formula & symmetry & method & remark & net moment [μB/atom] \\
\hline
MnFeHfN3 & Pc & DFT-r2SCAN & - & 0.00 \\
Ca2WAl & Pmma & DFT-r2SCAN & the magnetic order is undecided & 0.02 \\
TeO3 & Pm-3m & r2SCAN+rVV10 & - & 0.00 \\
SrNb2O5 & Amm2 & DFT-r2SCAN & - & 0.00 \\
MgInO2 & Immm & DFT-r2SCAN & - & 0.00 \\
Cu2Hf2O5 & P1 & DFT-r2SCAN & - & 0.00 \\
V6Mo3C8 & P63/mcm & DFT-r2SCAN & - & 0.00 \\
Be2SiO4 & I-42d & DFT-r2SCAN & - & 0.00 \\
FeAl & Imma & revTPSS & - & 0.00 \\
LaTi3O6 & P6_3/mcm & r2SCAN+U & - & 0.00 \\
Fe2Ti4N3 & P4/mmm & DFT-PBEsol & - & 0.00 \\
Li2CoN & P-3m1 & DFT-r2SCAN & - & 0.00 \\
CaTi2Te5 & C2/m & DFT-r2SCAN & - & 0.00 \\
SrIr5Ge3 & Cmcm & DFT-r2SCAN & - & 0.00 \\
La2Mg3Ge3 & Pnma & DFT-r2SCAN & - & 0.00 \\
Y3SbAs2 & P-3m1 & DFT-r2SCAN & - & 0.00 \\
NiMnTe3 & R-3 & r2SCAN+rVV10 & the magnetic order is undecided & 0.67 \\
Sc4N & Cmce & DFT-r2SCAN & - & 0.59 \\
AlHfVO6 & P2_1/c & DFT-r2SCAN & - & 0.00 \\
RhHgCd & Pmmm & r2SCAN+rVV10 & - & 0.00 \\
FeScSe3 & C2/m & r2SCAN+rVV10 & the magnetic order is undecided & 0.01 \\
Ba2VO4 & I4/mmm & DFT-r2SCAN & - & 0.00 \\
Nb3Mn3GeSiB & P-6 & DFT-r2SCAN & - & 0.00 \\
Pm3Ag2 & P4/mmm & DFT-r2SCAN & 4f moments left out & 0.00 \\
BaSn2O5 & I-4m2 & DFT-r2SCAN & - & 0.00 \\
MgZrAs2Se6 & R3 & r2SCAN+rVV10 & - & 0.00 \\
Ag3(PF6)Te & R-3 & DFT-r2SCAN & - & 0.00 \\
GeSe3S & Ama2 & DFT-r2SCAN & - & 0.00 \\
ZnGa2SiAs4 & I-4 & DFT-r2SCAN & - & 0.00 \\
PaMn2Ga2 & I4/mmm & DFT-r2SCAN & - & 0.00 \\
Fe3(PO4)(OH)6·3H2O & C2/m & r2SCAN+U+rVV10 & the magnetic order is undecided & 0.00 \\
TiP3N6 & P1 & r2SCAN+rVV10 & - & 0.10 \\